AM05 gives BiScO3 (space group Pnma) (remark: doubtful: it includes the strain energy of another functional's geometry) a ΔE relative to P3m1 of -169.4 meV per atom.
r²SCAN predicts that zinc-blende Si0.5Ge0.5 has a ΔE relative to P3m1 of -12.09 meV per atom.
PBE gives orthorhombic lanthanum scandate a ΔE relative to P3m1 of -196.8 meV per atom.
optB86b-vdW gives ScAlN2 (space group Pna21) (remark: doubtful: it includes the strain energy of another functional's geometry) a ΔE relative to P3m1 of -66.67 meV per atom.
GFN1-xTB (tight binding) gives 6H-SiC (space group P63mc) (started as P63mc (form 1)) a ΔE relative to P3m1 of 2.00 meV per atom.
PBEsol predicts that In2PAs (space group P-4m2) has a ΔE relative to P3m1 of -6.28 meV per atom.
BLYP predicts that NaSbTe2 (space group R-3m, no. 166) has a ΔE relative to P3m1 of -57.82 meV per atom.
PBE predicts that orthorhombic perovskite yttrium scandate has a ΔE relative to P3m1 of -89.16 meV per atom.